Sr2MgMoO6 (I4/m), (001) surface, ending in Sr2O2 over MgMoO4 and, on the other side, ending in MgMoO4 over Sr2O2 / DFT-r2SCAN / mean surface energy 1.24 J/m² / filled surface states above valence top 0.76 eV / mean tensile surface stress averaged over directions 1.5 N/m